Simulation summary

At the PBEsol on HSE06 geometries level, the B(Si)-Zr(Si) associate in alpha-quartz silicon(IV) oxide [P3₂21] (charge 0, spin 1/2, about C1 symmetry, nucleus: Si with 4 O at 1.61 to 1.63 Å, 3.9 Å from the atom with the most spin) shows a net spin on the atom (in its Voronoi cell) of -0.001 electrons.
According to r²SCAN ΔSCF, F on O's site next to Na on Mg's site in MgO [Fm-3m] (charge 0, atom: F with 5 Mg at 2.09 to 2.22 Å and 1 Na at 2.22 Å, part of the defect) (remark: such values missed their lab check, which had only other elements) has a core-level F 1s binding-energy shift (relative to F on O's site at charge +1) of -0.59 eV, an initial-state part of the F 1s shift (relative to F on O's site at charge +1) of -0.69 eV and a final-state (screening) part of the F 1s shift (relative to F on O's site at charge +1) of 0.10 eV.